DFT results

When ZrNb3N4 [P-6m2] is calculated with GGA-PBEsol, the lowest zone-center optical phonon frequency (negative if imaginary) is 120.3 cm^-1. We ran GGA-PBEsol on Zr5TaZn4 [P4/mmm] and found that its lowest zone-center optical phonon frequency (negative if imaginary) is 55.41 cm^-1. We ran PET-OMat-S (machine-learned potential) on TiAgAl2 [P4mm] and found that its lowest zone-center optical phonon frequency (negative if imaginary) is 111.3 cm^-1. We ran GGA-PBEsol on FrCuO [Cmcm] and found that its lowest zone-center optical phonon frequency (negative if imaginary) is 34.09 cm^-1. We ran GGA-PBEsol on Y2ScZn [P4mm] and found that its lowest zone-center optical phonon frequency (negative if imaginary) is 101.9 cm^-1. We ran PET-MAD-S 1.6 (machine-learned potential) on AgCuIn2Bi2 [F222] and found that its lowest zone-center optical phonon frequency (negative if imaginary) is 29.83 cm^-1. We ran PET-OMat-S (machine-learned potential) on PbCdSn2Te4 [C2/m] and found that its lowest zone-center optical phonon frequency (negative if imaginary) is 14.29 cm^-1. When BeOsSi [I4mm] is calculated with SG4, the lowest zone-center optical phonon frequency (negative if imaginary) is 288.6 cm^-1, the relative permittivity εr (electronic contribution, averaged over directions) is 15.72 and the long-wavelength refractive index n∞ averaged over polarisation directions is 3.964. When Y2SSeH2 [P-3m1] is calculated with PET-OMAD-S (machine-learned potential), the lowest zone-center optical phonon frequency (negative if imaginary) is 129.9 cm^-1. We ran MACE-MPA-0 (machine-learned potential) on Hf2ZrRhAu2Al3 [Amm2] and found that its lowest zone-center optical phonon frequency (negative if imaginary) is 83.88 cm^-1. We ran GGA-PBEsol on Sc3BiS6 [P2_1/m] and found that its lowest zone-center optical phonon frequency (negative if imaginary) is 37.23 cm^-1. We ran GGA-PBEsol on La2Pd2Sn [P4/mbm] and found that its lowest zone-center optical phonon frequency (negative if imaginary) is 50.86 cm^-1. We ran SevenNet-l3i5 (machine-learned potential) on InGa2AlO6 [R-3] and found that its lowest zone-center optical phonon frequency (negative if imaginary) is 109.6 cm^-1. When TiTa2NbC4 [P4mm] is calculated with PET-OMAD-S (machine-learned potential), the lowest zone-center optical phonon frequency (negative if imaginary) is 109.9 cm^-1. When Hf2TiCrN4 [I-4m2] is calculated with SevenNet-0 (machine-learned potential), the lowest zone-center optical phonon frequency (negative if imaginary) is 59.36 cm^-1. We ran PET-MAD-S 1.6 (machine-learned potential) on CuGaGe [F-43m] and found that its lowest zone-center optical phonon frequency (negative if imaginary) is 144.8 cm^-1. When Cs2Rb2OAt2 [I4/mmm] is calculated with GGA-PBEsol, the lowest zone-center optical phonon frequency (negative if imaginary) is 27.32 cm^-1. When Cs2AgBiCl6 [I4/m] is calculated with GGA-PBEsol, the lowest zone-center optical phonon frequency (negative if imaginary) is 15.36 cm^-1. When Rb4KF5 [I4/m] is calculated with GGA-PBEsol, the lowest zone-center optical phonon frequency (negative if imaginary) is 75.58 cm^-1. When CrNi4 [I4/m] is calculated with MACE-MPA-0 (machine-learned potential), the lowest zone-center optical phonon frequency (negative if imaginary) is 168.8 cm^-1. We ran GGA-PBEsol on Sc5AuCu4 [P4/mmm] and found that its lowest zone-center optical phonon frequency (negative if imaginary) is 53.02 cm^-1. We ran GGA-PBEsol on ScFeGe [I4/mmm] and found that its lowest zone-center optical phonon frequency (negative if imaginary) is 147.7 cm^-1. When SrMgGaGe2 [I-4m2] is calculated with PET-MAD-S 1.6 (machine-learned potential), the lowest zone-center optical phonon frequency (negative if imaginary) is 89.37 cm^-1. When Hf4TiN5 [I4/m] is calculated with SevenNet-l3i5 (machine-learned potential), the lowest zone-center optical phonon frequency (negative if imaginary) is 115.7 cm^-1.